First-principles data

CaLiAs (I4/mmm) was studied in r2SCAN+SOC, where its average DOS within approximately ±0.2 eV of the Fermi level equals 0.084 states/eV per atom. Pd3PtAl8 (Pm-3m) was studied in r2SCAN, where its enthalpy of formation equals -0.7 eV atom⁻¹. BaLaCa2Pt (P4/mmm) was studied in PET-OMat-S (machine-learned potential) (remark: without LO-TO splitting), where its ω$_{max}$(Γ) equals 183 1/cm. Pb4Hg2Se3Te3 (Cm) was studied in SOGGA, where its V/N equals 28 Å³ per atom. Within r2SCAN, Rh$_{2}$PdAuNi$_{4}$Ge$_{4}$ (I4mm) (+1.6% biaxial (001) strain at constant perpendicular cell length) is found to have a mean nearest-neighbor separation of 2.402 Å, a d$_{min}$(Ge–first shell) of 2.360 Å and a d$_{max}$ from Ge to its first coordination shell of 2.695 Å. Within HSE06, CsRbNa$_{2}$BrCl$_{3}$ (Cm) (remark: without LO-TO splitting) is found to have an ω$_{max}$(Γ) of 181 1/cm. Within rev-vdW-DF2, Mo$_{3}$S$_{4}$SeTe (Cm) (remark: doubtful: it includes the strain energy of another functional's geometry) is found to have an enthalpy of formation of -0.8 eV atom⁻¹. Within r2SCAN, Ni2SnSb (P-6m2) (+2.4% biaxial strain in the (0001) plane) is found to have a V/N of 17 Å³ per atom.